Computed values

With PET-MAD-S 1.6 (machine-learned potential), we obtain for La2YTaO7 (space group Cmmm) a volume of 14.7 Å³/atom.
With PET-OMat-S (machine-learned potential), we obtain for MnCo8Ni (space group P3m1) an elastic constant C44 of 83.75 GPa.
Calculations on LiNbF6 (space group R-3) with SevenNet-l3i5 (machine-learned potential) (remark: doubtful) yield a volume of 15.9 Å³/atom.
Calculations on Fe2GaSi (space group P-6m2) with DFT-PBEsol yield a formation energy of -0.33 eV/atom.
With DFT-PBE, we obtain for Zn2SSe (space group P-4m2) (+3% biaxial strain in the (001) plane) a static dielectric constant of 10.6.
With SevenNet-0+D3(BJ) (machine-learned potential), we obtain for SrCaZr2O6 (space group Imm2) (remark: without LO-TO splitting) a highest zone-center phonon frequency of 769 cm-1.
Calculations on In5Sn (space group R32) with DFT-PBE yield a density of states within about 0.2 eV of the Fermi level of 0.515 states/eV per atom.
With DFT (LDA), we obtain for Si5C3Ge2 (space group Imm2) (under 3 GPa pressure) a calculated band gap of 0.00 eV.